PbSnNSb (space group P3m1); DFT-PBE; ρ: 7.890 g cm⁻³; mean nearest-neighbor separation: 2.448 Å; cell parameter a: 3.429 Å; unit-cell edge length c: 9.541 Å; average Sn-site bond length (3 nearest neighbors): 2.169 Å
NbRu (space group P4/mmm), +1% uniaxial strain along [110], other dimensions held; DFT-PBEsol; mean density of states in a window of roughly ±0.2 eV centred on EF: 1.167 states/eV per atom; average electron speed at the Fermi level: 4.605 10⁵ m/s; E(ε) − E(0): 1.219 meV atom⁻¹; applied uniaxial stress (σ > 0 for tension): 3.313 GPa
Ga4PAs2Sb (space group Pm); DFT-PBE (remark: doubtful); Debye temperature derived from elastic moduli: 312.3 K
YSc2GaN4 (space group P4mm); DFT-PBEsol; calculated band-gap energy: 0.31 eV
β-SnTe; DFT (LDA); calculated band-gap energy: 0.00 eV; vs experiment: band gap = 0.18 eV (NaCl type, at L)
KLiBr3 (space group R-3c); PBE+D4; mean density of states in a window of roughly ±0.2 eV centred on EF: 1.091 states/eV per atom
Sn3Ge4Si3 (space group Cm); DFT-HSE06; calculated band-gap energy: 0.00 eV
TiNbCo4Al2 (space group Pmm2); DFT-PBE; mean density of states in a window of roughly ±0.2 eV centred on EF: 0.931 states/eV per atom